formula	space group	system	method	remark	result
niobium indium carbide Nb2In2C	#194	-	r²SCAN	-	net magnetization 0.00 Bohr magnetons per atom
ZrGa2	P63/mmc	(11-20) surface	r²SCAN	-	surface energy γ 1.34 J/m2
BeGeP2	I-42d	(110) surface, slab: large	the study of adsorption in HSE06 (starting from r2SCAN's structures)	-	energy of adsorption of CO from the Heyd–Scuseria–Ernzerhof (HSE06) functional -0.63 eV
Ni6SiTe2	#107	-	r²SCAN	the magnetic order is undecided	net magnetization 0.02 Bohr magnetons per atom